Calculated properties

Formula; Symmetry; Case; experiment; Method; Remark; Result
Ti3Nb3Al2C4; No. 164; -; -; rSCAN; -; electronic DOS in a window of about ±0.4 eV centered on the Fermi energy 0.303 states/eV per atom
Pd; -; -; -; DFT-r2SCAN; doubtful; electronic DOS in a window of about ±0.4 eV centered on the Fermi energy 1.575 states/eV per atom
δ3-MoN; -; -; -; revTPSS; -; electronic DOS in a window of about ±0.4 eV centered on the Fermi energy 0.380 states/eV per atom
Pb2HfNbO6; No. 123; P4/mmm site ordering, fraction of unlike pairs = 33%; -; revTPSS; -; electronic DOS in a window of about ±0.4 eV centered on the Fermi energy 0.334 states/eV per atom
InLiO; C2/m; -; -; DFT-PBEsol; -; electronic DOS in a window of about ±0.4 eV centered on the Fermi energy 0.130 states/eV per atom
hexagonal FeGe; No. 191; spin polarization neglected; -; WC; doubtful; electronic DOS in a window of about ±0.4 eV centered on the Fermi energy 1.519 states/eV per atom
Nb3ZrO8; No. 65; -; -; DFT-PBEsol; doubtful: the average over energy may be far from the value at the Fermi level itself, and can even change the other way; electronic DOS in a window of about ±0.4 eV centered on the Fermi energy 0.821 states/eV per atom
NbWHf2O8; No. 8; at the lattice parameters of NbWTi2O8; -; DFT-PBEsol; -; electronic DOS in a window of about ±0.4 eV centered on the Fermi energy 0.181 states/eV per atom
TaTi3Se8; No. 164; +1.2% (0001) biaxial strain; -; DFT-PBE; -; electronic DOS in a window of about ±0.4 eV centered on the Fermi energy 0.380 states/eV per atom
MgNiS2; No. 227; at the lattice parameters of MnNiS2; -; DFT (LDA); -; "electronic DOS in a window of about ±0.4 eV centered on the Fermi energy 0.704 states/eV per atom; spin polarization near the Fermi level 0.73 %"
RuCu3Al8; No. 21; +1% (010) biaxial strain; -; DFT (LDA); -; "electronic DOS in a window of about ±0.4 eV centered on the Fermi energy 0.406 states/eV per atom; average in-plane stress (tensile positive) 1.628 GPa"
magnetite (Fe3O4); -; uniaxial [111] strain of +1.2%; unstrained Fe3O4 (Fd-3m): ordered moment 3.6 μB (single crystal, for Fe, 298 K, B (octahedral) site, possibly 1.2% Ti, room temperature uncertain); DFT-PBE; not the ground state; "electronic DOS in a window of about ±0.4 eV centered on the Fermi energy 0.956 states/eV per atom; spin polarization near the Fermi level -32.50 %; maximum local spin moment 3.886 μB; E_strain 0.692 meV per atom; uniaxial normal stress (compression negative) 1.977 GPa"